Calculated properties

ScAlSn [Cmcm]; PBEsol; resistivity at 300 K 28.8 μΩ cm